We ran PBEsol with a finer k-mesh on r²SCAN+rVV10 geometries on a shorted metal-ferroelectric-metal structure of Pca2_1 Hf0.5Zr0.5O2(001) with Pt(111) as top and bottom electrodes (8 cation planes thick, ordered alloy, fcc Pt strained to fit the film, abrupt single-domain model, polarization counted from cubic fluorite) (remark: the same calculation in HSE06 missed its lab check; the electrode is strained by up to 5.7%; an electrode reconstructed) and found that its hole barrier (interface that the polarization points toward) is 1.28 eV.